H<sub>2</sub>* dissociation to 2 H* on Rh(211) + 2.2 hfac/nm², 1.78 nm² cell, hfac: hexafluoroacetylacetonate; r2SCAN+rVV10//rev-vdW-DF2 (remark: the same calculation in rev-vdW-DF2 missed its lab check on clean surfaces' barriers; the search may have missed a lower arrangement of the layer; the slab's lower magnetic state isn't used; the clean surface's cell may differ in width); energy of the transition state less that on the clean surface, both relative to the gas: 0.27 eV
the reaction HCHO* → HCO* + H* on Mo(110) precovered with 2.3 (Cp) per nm², 1.75 nm² cell; optB88-vdW//rev-vdW-DF2 (remark: the same calculation in rev-vdW-DF2 missed its lab check on clean surfaces' barriers; the clean surface's cell may differ in width); energy of the transition state less that on the clean surface, both relative to the gas: -0.03 eV
reaction Ni(dmap)2* → Ni(CH3N(CH3)CHCH(CH3)O)(dmap)* + H* on Ni/Si-terminated NiSi(111) precovered with 7.8 Ni per nm², 1.54 nm² cell, dmap: 1-dimethylamino-2-propoxide; RPBE//rev-vdW-DF2 (remark: the clean surface was searched harder than the layer; it binds differently on the clean surface); energy of the transition state less that on the clean surface, both relative to the gas: 1.09 eV
Cu(hfac)(cod)(ads) → Cu(cyclo[CCH<sub>2</sub>CH<sub>2</sub>CHCHCH<sub>2</sub>CH<sub>2</sub>CH])(hfac)(ads) + H(ads) on Al-terminated θ-CuAl<sub>2</sub>(001) bearing 1.6 CH<sub>3</sub>CH(CH<sub>2</sub>)CH<sub>3</sub> per square nanometre, 1.83 nm² cell, cod: 1,5-cyclooctadiene, hfac: hexafluoroacetylacetonate; RPBE//rev-vdW-DF2 (remark: the layer has a lower arrangement that the search missed; the barrier may be too high, as the path starts above the reactants' lowest state; the barrier may be too low, as DFT didn't follow the whole path; the clean surface was searched harder than the layer; the clean surface's value is doubtful; it binds differently on the clean surface); energy of the transition state less that on the clean surface, both relative to the gas: -0.16 eV
bond cleavage in Si<sub>3</sub>H<sub>8</sub>* yielding SiH<sub>3</sub>SiH<sub>2</sub>SiH<sub>2</sub>* and H* on the Co/Si-terminated (100) facet of CoSi decorated with Si adatoms at 13.7 nm⁻², A = 1.17 nm²; optB88-vdW//rev-vdW-DF2 (remark: the same calculation in rev-vdW-DF2 missed its lab check on clean surfaces' barriers; it binds differently on the clean surface; the clean surface's value is doubtful); energy of the transition state less that on the clean surface, both relative to the gas: 3.02 eV
reaction RuCp2* → Ru(cyclo[CCHCHCHCH])(Cp)* + H* on Ru(10-15) precovered with 11.8 H per nm², A = 1.69 nm²; rev-vdW-DF2 (remark: this method missed its lab check on clean surfaces' barriers; it binds differently on the clean surface); energy of the transition state less that on the clean surface, both relative to the gas: 1.56 eV
HCHO* dissociation to CH<sub>2</sub>* and O* on the Ir(111) surface at a Cp precoverage of 1.9 nm⁻², A = 1.61 nm²; optB88-vdW//rev-vdW-DF2 (remark: the same calculation in rev-vdW-DF2 missed its lab check on clean surfaces' barriers; the layer has a lower arrangement that the search missed; the clean surface's cell may differ in width); energy of the transition state less that on the clean surface, both relative to the gas: 0.06 eV
reaction Ti(CH3CH(CH3)O)4* + H* → Ti(CH3CH(CH3)O)3* + CH3CH(CH3)OH* on Si-terminated C54-TiSi2(111) precovered with 13.2 H per nm², A = 1.82 nm²; r2SCAN+rVV10//rev-vdW-DF2 (remark: the same calculation in rev-vdW-DF2 missed its lab check on clean surfaces' barriers; the layer has a lower arrangement that the search missed; the surface itself rearranges; the layer rearranges into a higher form than its reference, and a lower one may exist; the search may have missed a lower arrangement of the layer; may include a further rebuilding of the surface; the clean surface's value is doubtful; the barrier may be too low, as DFT didn't follow the whole path; the clean surface's cell may differ in width; it binds differently on the clean surface); energy of the transition state less that on the clean surface, both relative to the gas: 0.22 eV